compound, space group, case, theory, remark, result, measured
YZn₃, "Pnma, No. 62", "(0 0 1) facet, 9.9 Å thick layer", DFT (r2SCAN), -, work function 3.21 eV, -
ZrBr2, R-3, "(10-11) surface, 14.5 Å film", HSEsol+SOC, "doubtful: the cells may differ in a second way, such as a distortion that only some of them made, so their differences needn't come from the stated change", calculated band-gap energy 0.72 eV, -
Sb₂Se₂Te, "R-3m, No. 166", -, r²SCAN+rVV10, -, unit-cell parameter a 4.116 Å; unit-cell edge length c 29.78 Å, a = 4.105 Å (tetradymite type)
CaMg6Zn6, P6/mmm, -, DFT-PBEsol, -, bulk elastic modulus 54 GPa, -